Simulation summary

When a freestanding (210)-oriented antipolar Pbca Hf0.5Zr0.5O2 thin film with a thickness of 12 cation layers (indexed on a 10.0 × 5.2 × 5.1 Å cell, Hf and Zr in alternate planes, bare) is calculated with r2SCAN+rVV10 (remark: not checked against measurements), the average bond length of 2-fold coordinated O at the surface with the lower vacuum level is 2.00 Å, the average Bader charge of O bonded to 2 cations at the surface with the lower vacuum level is -1.25 e, the average bond length of 3-fold coordinated O at the surface with the lower vacuum level is 2.11 Å and the average Bader charge of O bonded to 3 cations at the surface with the lower vacuum level is -1.31 e.